compound	case	functional	remark	ionisation energy (from the bulk band edge, mean of both faces) [eV]
suspended 8-cation-layer-thick membrane cut parallel to the (010) plane of polar orthorhombic HfO2 (Pmn2_1)	indexed on a 3.4 × 5.1 × 3.8 Å cell, bare	HSE06 on r²SCAN+rVV10 geometries	this method missed its lab check; it may have no barrier to the lower form; only metastable; the k-mesh can miss a band edge	9.16